Simulation summary

r²SCAN on HSE06 geometries predicts that B replacing Si paired with Al replacing Si in sinoite (disilicon dinitride oxide) (charge -1, spin 1/2, about C1 symmetry, nucleus: N with 1 B at 1.62 Å, 1 Si at 1.77 Å and 1 Al at 1.90 Å, with the most spin) (remark: in a test radical the isotropic part was over 25% off the all-electron value) has an isotropic part of the nitrogen-14 hyperfine tensor of 50.2 MHz and a dipolar hyperfine coupling T of ¹⁴N (A∥ = A_iso + 2T) of 37.5 MHz. PBEsol on HSE06 geometries predicts that Ti replacing Al paired with Be replacing Al in AlN (aluminum nitride) (charge +1, spin 1/2, about Cs symmetry, nucleus: N with 4 Al at 1.89 Å, 2.89 Å from the atom with the most spin) has an isotropic part of the nitrogen-14 hyperfine tensor of 2.36 MHz, a dipolar hyperfine coupling T of ¹⁴N (A∥ = A_iso + 2T) of 3.17 MHz, a ¹⁴N nuclear quadrupole coupling constant of 0.34 MHz and a Voronoi spin population of the atom of 0.059 electrons. PBEsol on HSE06 geometries gives Na replacing Zn paired with N replacing O in ZnO (zinc oxide) (charge -1, spin 1/2, about C3v symmetry, nucleus: N with 3 Zn at 1.93 Å and 1 Na at 2.30 Å, part of the defect and with the most spin) an isotropic part of the nitrogen-14 hyperfine tensor of 20.9 MHz, a dipolar hyperfine coupling T of ¹⁴N (A∥ = A_iso + 2T) of 34.1 MHz, a ¹⁴N nuclear quadrupole coupling constant of 4.34 MHz and a Voronoi spin population of the atom of 0.756 electrons. HSE06 gives Hg replacing Si in β-silicon nitride [P63/m] (charge 0, spin 1, about Cs symmetry, nucleus: N with 2 Si at 1.65 to 1.67 Å and 1 Hg at 2.04 Å, 3.45 Å from the atom with the most spin, mean of 2 alike) an isotropic part of the nitrogen-14 hyperfine tensor of 2.08 MHz, a dipolar hyperfine coupling T of ¹⁴N (A∥ = A_iso + 2T) of 2.20 MHz, a ¹⁴N nuclear quadrupole coupling constant of -2.20 MHz, a quadrupole asymmetry parameter of 0.72, a Voronoi spin population of the atom of 0.082 electrons and a s contribution to the site's PAW-sphere spin magnetisation of 0.003 electrons. PBEsol on HSE06 geometries gives a Ga monovacancy paired with Be replacing Ga in GaN (gallium nitride) (charge -1, spin 3/2, about C1 symmetry, nucleus: N with 3 Ga at 1.92 to 1.93 Å, 3.62 Å from the atom with the most spin, mean of 2 alike) an isotropic part of the nitrogen-14 hyperfine tensor of 7.97 MHz, a dipolar hyperfine coupling T of ¹⁴N (A∥ = A_iso + 2T) of 9.57 MHz, a ¹⁴N nuclear quadrupole coupling constant of 2.38 MHz and a Voronoi spin population of the atom of 0.642 electrons. PBEsol on HSE06 geometries predicts that the H interstitial paired with Mg replacing B in h-boron nitride (at the measured lattice, charge -1, spin 1/2, about Cs symmetry, nucleus: N with 3 B at 1.44 to 1.49 Å, 4.17 Å from the atom with the most spin, mean of 2 alike) (remark: this charge is never the stable one) has an isotropic part of the nitrogen-14 hyperfine tensor of 0.92 MHz, a dipolar hyperfine coupling T of ¹⁴N (A∥ = A_iso + 2T) of 0.12 MHz, a ¹⁴N nuclear quadrupole coupling constant of 0.41 MHz and a Voronoi spin population of the atom of 0.002 electrons. DD-PBE0 on HSE06 geometries predicts that N on O's site next to a vacancy of In in bixbyite In2O3 [Ia-3] (charge 0, spin 1, on the In site with 6 O at a mean 2.19 Å, about C1 symmetry, nucleus: N with 1 O at 1.24 Å and 2 In at 2.50 to 2.54 Å, part of the defect and with the most spin) has an isotropic part of the nitrogen-14 hyperfine tensor of 21.2 MHz, a dipolar hyperfine coupling T of ¹⁴N (A∥ = A_iso + 2T) of -16.5 MHz, a ¹⁴N nuclear quadrupole coupling constant of 1.72 MHz and a Voronoi spin population of the atom of 1.202 electrons. PBEsol on HSE06 geometries predicts that N replacing O paired with Ge replacing La in hexagonal lanthanum oxide (charge +3, spin 1/2, on the O site with 4 La at a mean 2.39 Å, about C1 symmetry, nucleus: N with 1 O at 1.35 Å, 1 Ge at 1.91 Å and 2 La at 2.71 to 2.86 Å, part of the defect and with the most spin) has an isotropic part of the nitrogen-14 hyperfine tensor of 17.4 MHz, a dipolar hyperfine coupling T of ¹⁴N (A∥ = A_iso + 2T) of 28.9 MHz and a Voronoi spin population of the atom of 0.573 electrons. r²SCAN on HSE06 geometries predicts that Sn replacing Hf paired with N replacing O in monoclinic hafnium oxide [P21/c] (charge +2, spin 1/2, on the O site with 3 Hf at a mean 2.08 Å, about C1 symmetry, nucleus: N with 1 O at 1.39 Å and 2 Hf at 2.14 to 2.24 Å, part of the defect and with the most spin) (remark: in a test radical the isotropic part was over 25% off the all-electron value) has an isotropic part of the nitrogen-14 hyperfine tensor of 58.4 MHz and a dipolar hyperfine coupling T of ¹⁴N (A∥ = A_iso + 2T) of 40.6 MHz. DD-PBE0 on HSE06 geometries predicts that N replacing O paired with Ca replacing Al in α-alumina [R-3c] (charge -1, spin 1/2, about C1 symmetry, nucleus: N with 3 Al at 1.86 to 1.96 Å and 1 Ca at 2.31 Å, part of the defect and with the most spin) has an isotropic part of the nitrogen-14 hyperfine tensor of 22.6 MHz, a dipolar hyperfine coupling T of ¹⁴N (A∥ = A_iso + 2T) of 39.7 MHz, a ¹⁴N nuclear quadrupole coupling constant of 6.13 MHz and a Voronoi spin population of the atom of 0.863 electrons.